Simulation summary

| crystal | symmetry | case | method | density of states within about 0.4 eV of the Fermi level [states/eV per atom] |
|---|---|---|---|---|
| tetragonal barium iridium tin silicide (Ba2Ir2SnSi) | P4mm, #99 | Bi(Sn), on 1 of 4 sublattice sites | DFT-LDA | 0.591 |
| Sc3GeS2 | P-3m1 | Ta substituting for Sc (next to 6 S), 8.33% Ta | HSE06 hybrid DFT | 0.224 |